Calculated properties

## Σ5 (310)[001] symmetric tilt grain boundary in fcc Cu, 0 K tensile test normal to the GB at fixed cross section, bicrystal model with 40 sites, 3.6 Å smallest width and 12 Å GB spacing, plane waves up to 450 eV, elongation relative to the clean bicrystal, tension positive
DFT-r2SCAN results
normal stress σ$_n$ (ε = 0%): 1.0 GPa
normal stress σ$_n$ (ε = 3%): 5.9 GPa
normal stress σ$_n$ (ε = 6%): 10.0 GPa
normal stress σ$_n$ (ε = 9%): 12.5 GPa
normal stress σ$_n$ (ε = 12%): 15.1 GPa
normal stress σ$_n$ (ε = 15%): 17.3 GPa